According to r2SCAN+rVV10, the (131) surface of PuBi2 (Cmcm) has a surface energy of 0.78 J m⁻².

According to r2SCAN, Fe6Co (R-3m) has an average volume per atom of 11.5 Å3/atom.